First-principles data

compound, space group, system, functional, remark, result
monoclinic C2Ti2V(001) surface, C2/m, 5.5 Å slab, r2SCAN, -, DOS near EF (about ±0.2 eV) 0.824 states/eV per atom
rhombohedral Cu3Si2(10-11) surface, R-3m, 6.9 Å slab, r2SCAN, -, surface energy σ 1.22 J/m^2
Y5Te, P4/mmm, "P substituting for Te, 1 in 4", PBEsol, -, DOS near EF (about ±0.4 eV) 1.313 states/eV per atom
delafossite CoO2Pt, -, "Pb atom occupying a Co lattice site (PbCo), on 1 of 7 sublattice sites", PBEsol, -, DOS near EF (about ±0.4 eV) 0.354 states/eV per atom
monoclinic Si4Ti2V3(100) surface, P2_1/c, 12.1 Å slab, HISS, -, DOS near EF (about ±0.2 eV) 0.225 states/eV per atom
monoclinic AsCsZn(010) surface, C2/m, 8.3 Å slab, HSE06, -, surface energy σ 0.39 J/m^2
hexagonal CNTaW(11-20) surface, P-6m2, 5.8 Å slab, PBEsol, -, DOS near EF (about ±0.2 eV) 0.604 states/eV per atom
monoclinic Ba2F4O3W, Cc, -, WC, -, calculated largest Eg near the Fermi energy 3.822 eV; calculated HOMO-LUMO energy gap ΔEHL 3.822 eV
InSiS3, P-31m, "Al substituting for Si, 1 in 6", r²SCAN+D3(BJ), -, cell length a 6.233 angstrom; cell length c 6.511 angstrom; avg. dopant–NN distance (4 neighbors) 2.284 angstrom; atomic volume change ΔΩ/Ω0 0.865 %
tetragonal CdMg2Se4Zn(100) surface, I-42m, 5.9 Å slab, HSE06, -, calculated bandgap energy 1.71 eV
TlMnAsI6, P312, -, PBEsol, -, electron effective mass m* 0.71 m_e
tetragonal MnSiSm(100) surface, P4/nmm, 5.9 Å slab, PBEsol+DMFT, -, largest local d moment surviving at long times in the paramagnet 1.983 Bohr magnetons; largest equal-time local magnetic moment of any d shell 2.662 Bohr magnetons
zircon-type LuVO4, I41/amd, "Ag substituting for V, 25% Ag", HSE06, -, cell length a 7.038 angstrom; cell length c 6.378 angstrom; avg. dopant–NN distance (4 neighbors) 1.884 angstrom; atomic volume change ΔΩ/Ω0 2.759 %
trigonal Hf3S7Se3Sn2, P3m1, "P atom occupying a Se lattice site (PSe) (site 3 of 3), on 1 of 9 sublattice sites", r²SCAN+D3(BJ), "doubtful: the moment doesn't fit the electron count, so bands are partly filled on this k-mesh", M_tot per cell 0.750 Bohr magnetons; largest on-site spin moment 0.173 Bohr magnetons
rhombohedral NiF3 (nickel(III) fluoride), R-3, "(11-20) surface, 4.8 Å slab", r2SCAN, -, largest on-site spin moment 0.906 Bohr magnetons
ZrTaIr2, P4/mmm, "(110) surface, 6.3 Å film", HSE06, -, vacuum work function 4.16 eV